Calculated properties

Calculations on Cs2NiTeO6 in P-3m1 (on the lattice of Cs2PdTeO6) with PBEsol yield an elastic stiffness constant C33 of 195.1 GPa, an elastic stiffness constant C44 of 10.76 GPa, a ν_VRH of 0.248, an isotropic aggregate V_P of 3.341 km/s, a polycrystalline transverse sound velocity of 1.935 km/s and an elastic-constant Debye temperature T_D of 239.9 K.
With r2SCAN, we obtain for Rh2YMgGe2 in P-3m1, no. 164 an elastic stiffness constant C33 of 168.2 GPa, an elastic stiffness constant C44 of 57.66 GPa, a ν_VRH of 0.286, an isotropic aggregate V_P of 5.124 km/s, a polycrystalline transverse sound velocity of 2.806 km/s and an elastic-constant Debye temperature T_D of 359.2 K.
With PBEsol, we obtain for Ir8Re in I4/mmm, no. 139 an elastic stiffness constant C33 of 650.0 GPa, an elastic stiffness constant C44 of 293.8 GPa, a ν_VRH of 0.237, an isotropic aggregate V_P of 5.639 km/s, a polycrystalline transverse sound velocity of 3.311 km/s and an elastic-constant Debye temperature T_D of 452.5 K.
Calculations on Pd2Ni2Ba2Sb3 in I-4m2, no. 119 (constrained to the Ba2Pt2Pd2Sb3 lattice) with PBEsol yield an elastic stiffness constant C33 of 94.05 GPa, an elastic stiffness constant C44 of 28.91 GPa, a ν_VRH of 0.296, an isotropic aggregate V_P of 3.627 km/s, a polycrystalline transverse sound velocity of 1.951 km/s and an elastic-constant Debye temperature T_D of 222.4 K.
With PBEsol, we obtain for Ru2PtAl3 in P4/mmm an elastic stiffness constant C33 of 357.3 GPa, an elastic stiffness constant C44 of 110.9 GPa, a ν_VRH of 0.296, an isotropic aggregate V_P of 5.967 km/s, a polycrystalline transverse sound velocity of 3.213 km/s and an elastic-constant Debye temperature T_D of 448.1 K.
Calculations on MgCd2ZnS4 in P-42m (on the lattice of MgCd2ZnSe4) with PBEsol yield an elastic stiffness constant C33 of 51.11 GPa, an elastic stiffness constant C44 of 28.64 GPa, a ν_VRH of 0.225, an isotropic aggregate V_P of 4.194 km/s, a polycrystalline transverse sound velocity of 2.498 km/s and an elastic-constant Debye temperature T_D of 277.4 K.
Calculations on Ni2Te3 in R-3, no. 148 with PBEsol yield an elastic stiffness constant C33 of 104.5 GPa, an elastic stiffness constant C44 of 33.52 GPa, a ν_VRH of 0.314, an isotropic aggregate V_P of 3.957 km/s, a polycrystalline transverse sound velocity of 2.060 km/s and an elastic-constant Debye temperature T_D of 251.3 K.
With PBEsol, we obtain for Ga3CuSc2 in P3m1, no. 156 an elastic stiffness constant C33 of 147.9 GPa, an elastic stiffness constant C44 of 80.29 GPa, a ν_VRH of 0.212, an isotropic aggregate V_P of 5.587 km/s, a polycrystalline transverse sound velocity of 3.378 km/s and an elastic-constant Debye temperature T_D of 434.4 K.